Simulation summary

compound & symmetry & case & theory & remark & result \\
\hline
Ba$_{2}$O$_{6}$TaTl & Fm$\bar{3}$m, No. 225 & lattice fixed to that of Ra$_{2}$TlTaO$_{6}$ & DD-r2SCANH & - & computed band gap 4.3 eV \\
hexagonal Ni$_{3}$Sn & - & - & LDA & - & density of states within about 0.2 eV of the Fermi level 0.565 states/eV per atom \\
AlInMn$_{2}$ & P4/mmm, No. 123 & - & r2SCAN & doubtful & formation energy -0.1 eV per atom \\
CSiW$_{2}$ & Imm2, No. 44 & - & PET-MAD-S 1.6 (machine-learned potential) & - & lowest optical phonon at the zone centre (negative if imaginary) 137.0 cm⁻¹ \\